First-principles data

an extra Hf atom in amorphous Ta75Si25 (relaxed from the largest voids, mean over sites) was studied in PBEsol on r²SCAN geometries (remark: the same calculation in r2SCAN missed its lab check; a learned potential made the glass; single hops understate the barrier to diffusion), where its barrier of the easiest single hop equals 1.58 eV and its solution energy at the easiest hop's saddle (against bulk Hf) equals 3.20 eV.
Within PBEsol on r²SCAN geometries, interstitial Ta in amorphous Ti35Al15N50 (relaxed from the largest voids, site-averaged) (remark: the same calculation in r2SCAN missed its lab check; a learned potential made the glass; single hops understate the barrier to diffusion) is found to have a barrier of the easiest single hop of 2.04 eV and a solution energy at the easiest hop's saddle (against bulk Ta) of 1.88 eV.
Within RPBE on r²SCAN geometries, interstitial In in amorphous Zr41Si11N48 (relaxed from the largest voids, site-averaged) (remark: the same calculation in r2SCAN missed its lab check; a learned potential made the glass; the glass settled further at some sites; other atoms move most in some hops; single hops understate the barrier to diffusion) is found to have a barrier of the easiest single hop of 0.84 eV and a solution energy at the easiest hop's saddle (against bulk In) of 2.49 eV.
interstitial Na in amorphous W36Si14N50 (relaxed from the largest voids, site-averaged) was studied in RPBE on r²SCAN geometries (remark: the same calculation in r2SCAN missed its lab check; a learned potential made the glass; the glass settled further at some sites; single hops understate the barrier to diffusion), where its barrier of the easiest single hop equals 2.08 eV and its solution energy at the easiest hop's saddle (against bulk Na) equals 1.41 eV.
interstitial Be in amorphous Ta50C25N25 (relaxed from the largest voids, site-averaged) was studied in PBEsol on r²SCAN geometries (remark: the same calculation in r2SCAN missed its lab check; a learned potential made the glass; the glass settled further at some sites; single hops understate the barrier to diffusion), where its barrier of the easiest single hop equals 1.35 eV.
interstitial Bi in amorphous Ta50C25N25 (relaxed from the largest voids, site-averaged) was studied in r2SCAN (remark: this method missed its lab check; a learned potential made the glass; other atoms move most in some hops; single hops understate the barrier to diffusion), where its barrier of the easiest single hop equals 3.58 eV.
Within PBEsol on r²SCAN geometries, interstitial Na in amorphous Ni50Ta50 (relaxed from the largest voids, site-averaged) (remark: the same calculation in r2SCAN missed its lab check; a learned potential made the glass; single hops understate the barrier to diffusion) is found to have a barrier of the easiest single hop of 1.73 eV.
interstitial Ge in amorphous Ru80P20 (relaxed from the largest voids, site-averaged) was studied in r2SCAN (remark: this method missed its lab check; a learned potential made the glass; other atoms move most in some hops; single hops understate the barrier to diffusion), where its barrier of the easiest single hop equals 1.10 eV.
interstitial Nb in amorphous Ta40W35Si25 (relaxed from the largest voids, site-averaged) was studied in RPBE on r²SCAN geometries (remark: the same calculation in r2SCAN missed its lab check; a learned potential made the glass; some hops don't start from their lowest state; the glass settled further at some sites; single hops understate the barrier to diffusion), where its barrier of the easiest single hop equals 1.86 eV and its solution energy at the easiest hop's saddle (against bulk Nb) equals 3.08 eV.
Within RPBE on r²SCAN geometries, interstitial Pd in amorphous Ti47N33O20 (relaxed from the largest voids, site-averaged) (remark: the same calculation in r2SCAN missed its lab check; a learned potential made the glass; other atoms move most in some hops; single hops understate the barrier to diffusion) is found to have a barrier of the easiest single hop of 1.12 eV and a solution energy at the easiest hop's saddle (against bulk Pd) of 2.57 eV.